Calculated properties

Q: What does HSE06 ΔSCF on r2SCAN+rVV10 geometries give for a surface Hf atom (bonded to 6 O, and to Cl of the adsorbate; 1.3 Å below the adsorbate-free surface's top heavy atom; one of 4 alike) beside the adsorbed product of the step ZrCl4 → ZrCl3* + Cl* on clean monoclinic HfO$_{2}$(-111) surface (adsorbate coverage of 0.76 per nm²) (remark: its lab check passed, but had no case like this; the product may have lower forms; less sure for a transition metal in a compound)?
A: The core-level Hf 4f7/2 binding-energy shift (relative to the substrate's own line) is 0.19 eV.